Calculated properties

| Compound | Space group | Case | Theory | Remark | Formation enthalpy [eV] |
|---|---|---|---|---|---|
| La$_{2}$YSc | Cm, No. 8 | neutral vacant yttrium site (Va$_\text{Y}$), 36-atom host supercell, chemical potentials taken from the elemental phases | PBEsol | - | 1.56 |
| V$_{6}$PtGa | Pm$\bar{3}$, No. 200 | neutral vacant gallium site (Va$_\text{Ga}$), 32-atom host supercell, chemical potentials taken from the elemental phases | HSE06 | doubtful: it includes the strain energy of another functional's geometry | 4.51 |
| BaCaCuAl | R3m, No. 160 | neutral calcium on the barium site (Ca$_\text{Ba}$), 28-atom host supercell, chemical potentials taken from the elemental phases | HSE06 | doubtful: it includes the strain energy of another functional's geometry | -0.16 |
| Ba$_{2}$Cu$_{4}$SnSb$_{3}$ | P$\bar{4}$m2, No. 115 | neutral vacant antimony site (Va$_\text{Sb}$) (5-fold site), 30-atom host supercell, chemical potentials taken from the elemental phases | HSE06 | doubtful: it includes the strain energy of another functional's geometry | 2.88 |
| La$_{2}$AlGe$_{2}$ | P4/mbm, No. 127 | neutral vacant germanium site (Va$_\text{Ge}$), 30-atom host supercell, chemical potentials taken from the elemental phases | SevenNet-0 (machine-learned potential) | - | 1.50 |
| CoNi2CuAl4 | R-3m | neutral Al-on-Ni antisite, 32-atom cell, from the pure elements | r2SCAN | - | 2.04 |
| Fe6Ga2B | P31m | neutral Ga vacancy, 27-atom cell, from the pure elements | PBEsol | - | 2.45 |
| ZrCu5Al7 | C2 | neutral Al-on-Cu antisite (next to 6 Al and 4 Cu), 26-atom cell, from the pure elements | HSE06 | doubtful: it includes the strain energy of another functional's geometry | 0.77 |
| In$_{4}$Al$_{3}$P$_{7}$ | R3m, No. 160 | neutral phosphorus on the aluminum site (P$_\text{Al}$) (site 2 of 3), 42-atom host supercell, chemical potentials taken from the elemental phases | PBEsol | - | 2.67 |
| Ti2MoAu | P4/mmm | neutral Au vacancy, 32-atom cell, from the pure elements | PET-OMat-S (machine-learned potential) | - | 2.29 |
| Ag2MnGeS4 | I-4 | neutral Mn vacancy, 32-atom cell, from the pure elements | HSE06 | doubtful: it includes the strain energy of another functional's geometry | 4.76 |
| YInSe3 | P3m1 | neutral In vacancy, 35-atom cell, from the pure elements | r2SCAN+D3(BJ)-ATM | doubtful: it includes the strain energy of another functional's geometry | 4.33 |
| RbKCd$_{2}$As$_{2}$ | P$\bar{3}$m1, No. 164 | neutral vacant rubidium site (Va$_\text{Rb}$), 24-atom host supercell, chemical potentials taken from the elemental phases | HSE06 | doubtful: it includes the strain energy of another functional's geometry | 2.26 |
| La$_{4}$Cu$_{3}$S$_{4}$O$_{4}$ | Fmm2, No. 42 | neutral vacant oxygen site (Va$_\text{O}$) (site 1 of 2), 30-atom host supercell, chemical potentials taken from the elemental phases | r2SCAN+D3(BJ) | - | 3.51 |
| IrAu2Zn5 | C2/m | neutral Au vacancy, 32-atom cell, from the pure elements | SOGGA | doubtful: it includes the strain energy of another functional's geometry | 0.91 |
| NbW$_{2}$Mo$_{3}$ | Cmmm, No. 65 | neutral tungsten on the molybdenum site (W$_\text{Mo}$) (next to 4 Mo and 4 W), 36-atom host supercell, chemical potentials taken from the elemental phases | r2SCAN | - | -0.05 |